We ran vdW-DF on a Mn substitutional on Zn in tetragonal ordered Mg<sub>0.5</sub>Zn<sub>0.5</sub>O in #122 (doped at 1 in 8, biaxially strained by +0.75% in the (001) plane) (remark: doubtful: it includes the strain energy of another functional's geometry) and found that its substitution energy is 0.1 eV.
We ran PET-MAD-S 1.6 (machine-learned potential) on AgSnCl3 in R-3 and found that its bulk modulus is 23 GPa.
When a W substitutional on Si in tetragonal Hf<sub>2</sub>Si in #140 (on 1 of 8 sublattice sites) is calculated with DFT (r2SCAN), the a-axis lattice constant is 6.537 angstrom, the lattice parameter c is 5.255 angstrom, the mean dopant–neighbour distance over the 10 closest atoms is 2.780 angstrom and the atomic volume change ΔΩ/Ω<sub>0</sub> is 1.382 %.
We ran DFT (r2SCAN) on Sr2Al3 in Cmcm and found that its N(E) within ~0.4 eV of E<sub>F</sub> is 0.592 states/eV per atom.
When Br substituting for Se (site 2 of 2) in W2SSe2Te in P3m1 (1 in 8) is calculated with HSE06+D3(BJ) (remark: doubtful: it includes the strain energy of another functional's geometry), the substitution energy is 1.8 eV.
When a vanadium substitutional on Pt in triclinic PtCuF<sub>6</sub> in #2 (on 1 of 6 sublattice sites) is calculated with DFT (r2SCAN) (remark: doubtful: the run may have ended in a false, metastable or unconverged electronic or spin state), the a-axis lattice constant is 4.965 angstrom, the unit-cell parameter b is 4.954 angstrom, the lattice parameter c is 9.574 angstrom, the mean dopant–neighbour distance over the 6 closest atoms is 1.796 angstrom and the atomic volume change ΔΩ/Ω<sub>0</sub> is 0.348 %.
When a (001) film of MgLa3Al (about 11 Å thick ({110} on the underlying tetragonal axes), with Lu for the outermost La) is calculated with DFT (PBEsol), the average nearest-neighbour interatomic distance is 3.168 angstrom, the vertical height h between the lowest and highest atoms is 8.971 angstrom and the d<sub>NN</sub> between a substituted site and the rest of the film is 3.085 angstrom.
We ran hybrid DFT (HSE06) on monoclinic Al<sub>2</sub>Cu<sub>4</sub>Ni (010) in #8 (8.9-Å-thick slab) (remark: doubtful: it includes the strain energy of another functional's geometry) and found that its E<sub>surf</sub> is 1.6 J/m^2.
We ran TM on monoclinic CuClI in #12 (remark: doubtful: it includes the strain energy of another functional's geometry) and found that its ΔE<sub>f</sub> is -0.4 eV atom⁻¹.
When Ca3WN3 in P63/m is calculated with DFT (r2SCAN), the calculated energy gap is 0.0 eV.
We ran DFT (PBEsol) on a Sr substitutional on Hf in OII-HfO<sub>2</sub> (on 1 of 16 sublattice sites) and found that its total magnetic moment per cell is 1.933 μ_B and its maximum local spin moment is 0.319 μ_B.
When an isolated sheet of SbSe<sub>2</sub> is calculated with DFT (r2SCAN), the a-axis lattice constant is 3.863 angstrom and the vertical height h between the lowest and highest atoms is 3.304 angstrom.
When a W substitutional on Mo in tetragonal Al<sub>4</sub>MoTi in #119 (on 1 of 4 sublattice sites) is calculated with hybrid DFT (HSE06), the substitution energy is 0.7 eV.
We ran r2SCAN+SOC on tetragonal AlBaSiF (100) in #129 (12.6-Å-thick slab) and found that its valence band maximum below the vacuum level is 3.2 eV.
We ran hybrid DFT (HSE06) on tetragonal In<sub>5</sub>NiCo<sub>4</sub> (110) in #123 (4.4-Å-thick slab) and found that its magnetic moment per atom is 0.7 μB/atom.
When a neutral Cu interstitial defect in monoclinic ordered In<sub>0.75</sub>Ga<sub>0.25</sub>Te<sub>0.5</sub>Se<sub>0.5</sub> in #6 (32-atom host supercell) is calculated with r2SCAN+D3(BJ), the maximum host-atom displacement is 0.150 angstrom.